DFT results

The (010) surface of Ge2STe [Cm] (8.1 Å film) was studied in HSE06, where its theoretical band gap equals 1.49 eV.